Calculated properties

[mBEEF] Al3 As5 B1 In1 (#160): ΔHf = -0.31 eV/atom
[WC] Ni1 Ru2 Ti1 (#123), in the unit cell of WRu2Ni: net spin moment = 0.00 Bohr magnetons per atom
[HISS] hexagonal diamond Si (P63/mmc), +2.25% shear strain between [0001] and [1-100]: computed minimum vertical band gap = 2.038 eV, direction-averaged hole mass mh (harmonic mean) = 0.262 m_0 [experiment: unstrained Si (diamond, Fd-3m): smallest direct gap = 3.4 eV (approximate); unstrained Si (phase not stated): hole mass = 0.16 m_e (smallest effective mass)]
[rVV10] C7H8N4Te (#4), -1% (010) biaxial strain: volume per atom = 10.9 Å³/atom